{"compound": "clean Mo(110) surface", "system": "band of the antisymmetric stretch of H bonded to Mo and Si (mixed with the symmetric stretch of H bonded to Mo and Si; one mode per cell) at the reacting site after the step SiH3* → SiH2* + H* (earlier: SiH4 dissociates at its bond to H), 1.1 nm² cell", "method": "rev-vdW-DF2", "remark": "not checked against measurements; the product may have lower forms", "integrated IR absorption intensity per cell, polarised along the surface normal [km/mol]": 0.9}
{"compound": "low-cristobalite SiO2(101) (single-silanol coverage: 4.9 nm⁻²)", "system": "band of the O-H stretch of weakly hydrogen-bonded OH bonded to Si (the lower in wavenumber of 2 such; 2 modes per cell) at the reacting site before the step O-H* + SiMe3(OEt) → O-SiMe2(OEt)* + CH4, 1.6 nm² cell", "method": "r²SCAN+rVV10", "remark": "not checked against measurements", "integrated IR absorption intensity per cell, polarised along the surface normal [km/mol]": 36}
{"compound": "amorphous InGaZnO4 surface with 6.9 OH groups per nm²", "system": "band of the bend of OH bonded to Ga (the lower in wavenumber of 2 such; one mode per cell) at the reacting site before the step O-GaMe2* + H2O → O-GaMe(OH)* + CH4 (earlier: GaMe3 binds at O-H and loses Me as CH4), 1.2 nm² cell", "method": "rev-vdW-DF2", "remark": "not checked against measurements; one small patch, and a learned potential made the glass", "integrated IR absorption intensity per cell, polarised along the surface normal [km/mol]": 10}
{"compound": "Ru(0001), with a quarter layer of O in hcp hollows (2×2)", "system": "band of the in-plane vibration of H bonded to three Ru (the lower in wavenumber of 2 such; 2 modes per cell) at the reacting site after the step H2 → H* + H* (H2 dissociates at a bond to H), 1.0 nm² cell", "method": "PBEsol", "remark": "not checked against measurements; the product may have lower forms", "integrated IR absorption intensity per cell, polarised along the surface normal [km/mol]": 0.6}
{"compound": "H–Si(100)(2×1) with one Si–H bond per dimer atom", "system": "band of the bend of SiH bonded to three Si (2 modes per cell) at the reacting site before the step Si-H* + HfCl4 → Si-HfCl3* + HCl, 1.2 nm² cell", "method": "PBEsol", "remark": "not checked against measurements", "integrated IR absorption intensity per cell, polarised along the surface normal [km/mol]": 0.1}
{"compound": "β-Si3N4(0001) with 6.0 NH2/nm² and 6.0 NH/nm²", "system": "band of the Si-N stretch of NH2 bonded to Hf and Si (the lower in wavenumber of 2 such; 2 modes per cell) at the reacting site before the step N-HfCl2(NH2)* + NH3 → N-HfCl(NH2)2* + HCl (earlier: HfCl4 binds at N-H and loses Cl as HCl, then NH3 replaces the grafted group's Cl with NH2, releasing HCl), 1.5 nm² cell", "method": "r²SCAN+rVV10", "remark": "not checked against measurements; less sure, as it couples to atoms that were held", "integrated IR absorption intensity per cell, polarised along the surface normal [km/mol]": 2.5}
{"compound": "clean monoclinic HfO2(-111) surface", "system": "band of the symmetric C-H stretch of CH3 bonded to Si (the higher in wavenumber of 2 such; 2 modes per cell) at the reacting site after the step SiMe3Cl → SiMe3* + Cl*, 1.3 nm² cell", "method": "PBEsol", "remark": "not checked against measurements; the product may have lower forms", "integrated IR absorption intensity per cell, polarised along the surface normal [km/mol]": 2.0}
{"compound": "clean Au(111) surface", "system": "band of the rock of CH3 bonded to Si (mixed with the antisymmetric Si-C stretch of CH3 bonded to Si; the 2nd highest in wavenumber of 3 such; 2 modes per cell) at the reacting site after the step SiMe3(NMe2) → SiMe3* + NMe2*, 1.2 nm² cell", "method": "PBEsol", "remark": "not checked against measurements; the real surface's full reconstruction is left out; the product may have lower forms", "integrated IR absorption intensity per cell, polarised along the surface normal [km/mol]": 0.2}
{"compound": "SH/H-terminated Ge(100)-(2×1) (one of each per dimer, all SH on the same side of the dimer row)", "system": "band of the symmetric C-H stretch of CH3 bonded to N (6 modes per cell) at the reacting site after the step S-H* + Hf(NMe2)4 → S-Hf(NMe2)3* + HNMe2, 1.3 nm² cell", "method": "rev-vdW-DF2", "remark": "not checked against measurements; the product may have lower forms", "integrated IR absorption intensity per cell, polarised along the surface normal [km/mol]": 75}
{"compound": "clean Al(111) surface", "system": "band of the rock of CH3 bonded to Si (the higher in wavenumber of 2 such; one mode per cell) at the reacting site after the step SiMe3* → SiMe2* + Me* (earlier: SiMe3(NMe2) dissociates at its bond to NMe2), 1.1 nm² cell", "method": "rev-vdW-DF2", "remark": "not checked against measurements; the product may have lower forms", "integrated IR absorption intensity per cell, polarised along the surface normal [km/mol]": 10}